1. reaction 2 Ru(C6H6)(chd)(g) + 9 SiH2Cl2(g) → Ru2Si3(s) + 4 C6H6(g) + 6 SiHCl3(g) + 8 H2(g), chd: 1,3-cyclohexadiene: RPBE//rev-vdW-DF2 (remark: this method missed its lab check, putting depositions too far uphill) electronic reaction energy ΔE_r -5.68 eV, reaction free energy ΔG(T = 200 °C, p_i = 1 bar for each gas) -9.95 eV, reaction free energy ΔG(T = 300 °C, p_i = 1 bar for each gas) -10.69 eV, reaction free energy ΔG(T = 400 °C, p_i = 1 bar for each gas) -11.46 eV
2. reaction 1/2 TiSi2(s) + SiH2I2(g) → 2 Si(s) + 1/2 TiI4(g) + H2(g): RPBE//rev-vdW-DF2 (remark: this method missed its lab check, putting depositions too far uphill) electronic reaction energy ΔE_r -0.18 eV, reaction free energy ΔG(T = 200 °C, p_i = 1 bar for each gas) -0.37 eV, reaction free energy ΔG(T = 300 °C, p_i = 1 bar for each gas) -0.41 eV, reaction free energy ΔG(T = 400 °C, p_i = 1 bar for each gas) -0.44 eV
3. the reaction TaI5(g) + 7/3 [AlCl3]2(g) + 7 H2(g) → Al3Ta(s) + 5/3 AlI3(g) + 14 HCl(g): optB88-vdW//rev-vdW-DF2 (remark: this method missed its lab check, putting depositions too far uphill) electronic reaction energy ΔE_r 15.85 eV, reaction free energy ΔG(T = 200 °C, p_i = 1 bar for each gas) 11.91 eV, reaction free energy ΔG(T = 300 °C, p_i = 1 bar for each gas) 11.11 eV, reaction free energy ΔG(T = 400 °C, p_i = 1 bar for each gas) 10.32 eV
4. reaction Ru(PhEt)(chd)(g) + 5/2 CH3OH(g) → Ru(s) + 7 C2H4(g) + 5/2 CO(g), PhEt: ethylbenzene, chd: 1,3-cyclohexadiene: rev-vdW-DF2 (remark: this method missed its lab check, putting depositions too far uphill) electronic reaction energy ΔE_r 5.58 eV, reaction free energy ΔG(T = 200 °C, p_i = 1 bar for each gas) 0.14 eV, reaction free energy ΔG(T = 300 °C, p_i = 1 bar for each gas) -0.86 eV, reaction free energy ΔG(T = 400 °C, p_i = 1 bar for each gas) -1.85 eV
5. reaction Ni(iPr-dad)2(g) + 2 SiH3CH3(g) → NiSi2(s) + iPr-dad(g) + 5/3 CH3CHCH2(g) + CH2CCH2(g) + 2 HCN(g) + 6 H2(g), iPr-dad: 1,4-diisopropyl-1,4-diazabutadiene: r2SCAN+rVV10//rev-vdW-DF2 (remark: this method missed its lab check, putting depositions too far uphill) electronic reaction energy ΔE_r 7.22 eV, reaction free energy ΔG(T = 200 °C, p_i = 1 bar for each gas) 0.13 eV, reaction free energy ΔG(T = 300 °C, p_i = 1 bar for each gas) -1.12 eV, reaction free energy ΔG(T = 400 °C, p_i = 1 bar for each gas) -2.38 eV
6. reaction Mo((CH3)3CN)2Cl2(g) + 2 HCHO(g) → Mo(s) + 3/2 CH3C(CH2)CH3(g) + 2 HCN(g) + 2 CO(g) + 3 H2(g) + 2 HCl(g): rev-vdW-DF2 (remark: this method missed its lab check, putting depositions too far uphill) electronic reaction energy ΔE_r 6.86 eV, reaction free energy ΔG(T = 200 °C, p_i = 1 bar for each gas) 0.75 eV, reaction free energy ΔG(T = 300 °C, p_i = 1 bar for each gas) -0.31 eV, reaction free energy ΔG(T = 400 °C, p_i = 1 bar for each gas) -1.38 eV
7. reaction TiCl4(g) + 1/2 [AlCl3]2(g) + 7/2 H2(g) → TiAl(s) + 7 HCl(g): RPBE//rev-vdW-DF2 (remark: this method missed its lab check, putting depositions too far uphill) electronic reaction energy ΔE_r 7.21 eV, reaction free energy ΔG(T = 200 °C, p_i = 1 bar for each gas) 5.80 eV, reaction free energy ΔG(T = 300 °C, p_i = 1 bar for each gas) 5.50 eV, reaction free energy ΔG(T = 400 °C, p_i = 1 bar for each gas) 5.21 eV
8. reaction Rh(acac)(CO)2(g) + 27/2 H2O2(g) → Rh(s) + 7 CO2(g) + 17 H2O(g), acac: acetylacetonate: optB88-vdW//rev-vdW-DF2 (remark: this method missed its lab check, putting depositions too far uphill) electronic reaction energy ΔE_r -42.08 eV, reaction free energy ΔG(T = 200 °C, p_i = 1 bar for each gas) -48.33 eV, reaction free energy ΔG(T = 300 °C, p_i = 1 bar for each gas) -49.56 eV, reaction free energy ΔG(T = 400 °C, p_i = 1 bar for each gas) -50.76 eV
9. the reaction 13/3 TiSi2(s) + Ti(CH3CH(CH3)O)4(g) → 2 SiO2(s) + 20/3 SiC(s) + 16/3 TiC(s) + 14 H2(g): optB88-vdW//rev-vdW-DF2 (remark: this method missed its lab check, putting depositions too far uphill) electronic reaction energy ΔE_r -8.14 eV, reaction free energy ΔG(T = 200 °C, p_i = 1 bar for each gas) -17.47 eV, reaction free energy ΔG(T = 300 °C, p_i = 1 bar for each gas) -18.76 eV, reaction free energy ΔG(T = 400 °C, p_i = 1 bar for each gas) -20.08 eV
10. reaction RuH2(PF3)4(g) + SiCl4(g) + H2(g) → RuSi(s) + 4 PF3(g) + 4 HCl(g): rev-vdW-DF2 (remark: this method missed its lab check, putting depositions too far uphill) electronic reaction energy ΔE_r 3.89 eV, reaction free energy ΔG(T = 200 °C, p_i = 1 bar for each gas) -0.07 eV, reaction free energy ΔG(T = 300 °C, p_i = 1 bar for each gas) -0.84 eV, reaction free energy ΔG(T = 400 °C, p_i = 1 bar for each gas) -1.59 eV
11. the reaction TiBr4(g) + 4 SiH3N(CH3)2(g) → TiSi2(s) + 4 CH3NCH2(g) + 2 SiBr2(g) + 8 H2(g): r2SCAN+rVV10//rev-vdW-DF2 (remark: this method missed its lab check, putting depositions too far uphill) electronic reaction energy ΔE_r 9.79 eV, reaction free energy ΔG(T = 200 °C, p_i = 1 bar for each gas) 3.31 eV, reaction free energy ΔG(T = 300 °C, p_i = 1 bar for each gas) 2.18 eV, reaction free energy ΔG(T = 400 °C, p_i = 1 bar for each gas) 1.03 eV
12. reaction Ru(EtCp)(dmpd)(g) → Ru(s) + 9 C(s) + 5 CH4(g), dmpd: 2,4-dimethylpentadienyl: rev-vdW-DF2 (remark: this method missed its lab check, putting depositions too far uphill) electronic reaction energy ΔE_r -5.27 eV, reaction free energy ΔG(T = 200 °C, p_i = 1 bar for each gas) -7.92 eV, reaction free energy ΔG(T = 300 °C, p_i = 1 bar for each gas) -8.41 eV, reaction free energy ΔG(T = 400 °C, p_i = 1 bar for each gas) -8.88 eV